Computed values

According to ωB97M-V//ωB97X-D3(BJ), the gas-phase electron-impact dissociative ionization GaHBr + e⁻ → Br⁺ + GaH + 2e⁻ (remark: not checked against measurements) has a thermodynamic energy threshold E_thr at 0 K of 13.94 eV.

At the HSE06 on r2SCAN geometries level, an H atom (of a hydroxyl; nearest O at 0.970 and 2.24 Å; its O has In at 2.19 Å (which has 5 O), In at 2.30 Å (6 O)) at interstitial H (charge -1; as a hydroxyl; nearest metals In at 2.5 Å, In at 2.7 Å, Ga at 2.9 Å, In at 3.0 Å and Ga at 3.0 Å) in amorphous InGaZnO4 of low density (5.53 g/cm³) (remark: such values missed their lab check, which had only other elements; a learned potential made the glass; it may ionize in a larger cell; metals trap two of the electrons, and in HSE06 such forms are almost never as stable as charge +1) shows a ²H quadrupole coupling constant C_Q of 0.293 MHz and an asymmetry parameter η of the electric field gradient tensor of 0.07.